DFT results

compound	symmetry	method	total magnetic moment per atom [μB per atom]
Ca8B3N8	C2/m	r²SCAN	0.05
hexagonal MnZrAs	P-62m, hexagonal	r²SCAN	0.00
tetragonal PtMn2Nb	P4/mmm, tetragonal	r²SCAN	1.24
orthorhombic Al12FeMn	Amm2, orthorhombic	r²SCAN	0.00
monoclinic MnCuBaSe3	P2_1/m, monoclinic	r²SCAN	0.67
rhombohedral NiLa2Sr	R3m, rhombohedral	r²SCAN	0.17
monoclinic VTlI3	C2/c, monoclinic	r2SCAN+U+rVV10	0.00
Cu2MgCr4S8	R-3m	r²SCAN	0.80
Na2InPuBr8	P2/m	r2SCAN+U	0.00
cubic CrCo3Se4	P-43m, cubic	r²SCAN	0.00
tetragonal VKCs2OF5	I4mm, tetragonal	r2SCAN+U	0.10
orthorhombic IrNi14Mg	Amm2, orthorhombic	r²SCAN	0.62
trigonal NbNaKCl6	P-31c, trigonal	r2SCAN+rVV10	0.11
tetragonal Mn5MoNb4	P4/mmm, tetragonal	r²SCAN	0.33
Mn4SnH2Si4B2O18	P-1	r2SCAN+U	0.00
tetragonal AlRuSc6	I4/mmm, tetragonal	r²SCAN	0.00
tetragonal CoMg3Y4	P4/mmm, tetragonal	r²SCAN	0.02
Ag2PbAuCl8	P2/m	r2SCAN+rVV10	0.09
Ruddlesden-Popper Al2Gd2SrO7	-	r²SCAN	0.00
Ta2NbO6	P42/mnm	r²SCAN	0.00
hexagonal Al2PdRhTi2	P-6m2, hexagonal	r²SCAN	0.00
orthorhombic Ni2CoMo	Cmcm, orthorhombic	r²SCAN	0.00
Rb2MgPa2Te6	C2/m	r2SCAN+rVV10	0.00
monoclinic Zn22Fe3	C2/m, monoclinic	r²SCAN	0.22